- amorphous indium gallium zinc oxide with an atomic ratio of In:Ga:Zn = 2:2:1, O atom (bonded to 1 In, 2 Ga and 1 Zn at 1.93 to 2.18 Å), defect-free, quenched sample 3: r2SCAN (remark: such values missed their lab check; a learned potential made the glass) quadrupole coupling C_Q of ¹⁷O 3.14 MHz, field-gradient asymmetry η 0.48
- Ga2O3 in the amorphous state, O atom (bonded to 3 Ga; 2.24 Å from the defect) at an O vacancy (charge 0; the missing O was bonded to 3 Ga; nearest metals Ga at 1.1 Å, Ga at 1.7 Å, Ga at 2.6 Å, Ga at 3.1 Å and Ga at 3.5 Å): r2SCAN (remark: such values missed their lab check; a learned potential made the glass) quadrupole coupling C_Q of ¹⁷O 6.41 MHz, field-gradient asymmetry η 0.59
- amorphous InGaZnO4 quenched at 270 K/ps, O atom (bonded to 2 Ga and 1 Zn; 3.25 Å from the defect) at an O vacancy holding one H (charge -1; as H on metal; the missing O was bonded to 1 In, 1 Ga and 1 Zn; nearest metals Zn at 1.5 Å, Ga at 2.0 Å, In at 2.8 Å, In at 3.2 Å and Ga at 3.3 Å): LAK on r2SCAN geometries (remark: such values missed their lab check; a learned potential made the glass; it may ionize in a larger cell; metals trap two of the electrons, and in HSE06 such forms are almost never as stable as charge +1) quadrupole coupling C_Q of ¹⁷O 5.06 MHz
- a-InZnO (In:Zn = 5:1), O atom (bonded to 2 In and 2 Zn at 1.98 to 2.34 Å), defect-free, quenched sample 1: r2SCAN with semicore states (remark: such values missed their lab check; a learned potential made the glass) quadrupole coupling C_Q of ¹⁷O 2.86 MHz
- amorphous indium gallium zinc oxide with an atomic ratio of In:Ga:Zn = 10:1:1, O atom (bonded to 2 In and 1 Ga; 2.76 Å from the defect) at an O vacancy holding one H (charge +1; as H on metal; the missing O was bonded to 3 In and 1 Zn; nearest metals In at 2.1 Å, In at 2.2 Å, Zn at 2.4 Å, In at 2.8 Å and In at 3.4 Å): r2SCAN (remark: such values missed their lab check; a learned potential made the glass) quadrupole coupling C_Q of ¹⁷O 4.33 MHz, field-gradient asymmetry η 0.32
- amorphous indium gallium zinc oxide with an atomic ratio of In:Ga:Zn = 5:1:6, O atom (bonded to 1 In and 3 Zn at 2.01 to 2.17 Å), defect-free, quenched sample 1: r2SCAN (remark: such values missed their lab check; a learned potential made the glass) quadrupole coupling C_Q of ¹⁷O 2.10 MHz, field-gradient asymmetry η 0.57
- amorphous indium gallium zinc oxide with an atomic ratio of In:Ga:Zn = 2:3:1, O atom (bonded to 3 In and 1 Zn; 2.96 Å from the defect) at an O vacancy holding one H (charge +1; as H on metal; the missing O was bonded to 1 In and 2 Ga; nearest metals Ga at 2.0 Å, In at 2.0 Å, Ga at 2.4 Å, Ga at 3.5 Å and Zn at 3.5 Å): r2SCAN (remark: such values missed their lab check; a learned potential made the glass) quadrupole coupling C_Q of ¹⁷O 1.21 MHz, field-gradient asymmetry η 0.46
- a-InGaO (In:Ga = 3:1), O atom (bonded to 4 In at 2.08 to 2.54 Å), defect-free, quenched sample 4: LAK on r2SCAN geometries (remark: such values missed their lab check; a learned potential made the glass) quadrupole coupling C_Q of ¹⁷O -1.87 MHz